Simulation summary

Within PBE, samarium scandate in Pnma, #62 is found to have a formation energy per atom of -3.49 eV/atom.
Within vdW-DF-cx, copper iron selenide in P-42m, #111 is found to have a formation energy per atom of -0.23 eV/atom.
Within r2SCAN0, Be4Si2O7(OH)2 in Cmc21 is found to have a formation energy per atom of -2.73 eV/atom.
Within r2SCAN0, Cr2N in P-31m is found to have a formation energy per atom of -0.29 eV/atom. Measurements on it find a formation enthalpy of -27.3 kcal/mol (298 K).
Within revPBE+D3, monoclinic TlGaSe2 in C2/c (remark: D3 may have made this false; it relaxed far from the starting structure) is found to have a formation energy per atom of -0.58 eV/atom.
Ba3InS4Cl in I4/mcm was studied in r2SCANh, where its formation energy per atom equals -2.15 eV/atom.
Within vdW-DF3-opt2, delafossite silver indium oxide is found to have a formation energy per atom of -1.17 eV/atom.
zincite (zinc oxide) was studied in vdW-DF-cx, where its formation energy per atom equals -1.50 eV/atom. When it is measured, the formation enthalpy is -350.5 kJ/mol (hexagonal, 298 K).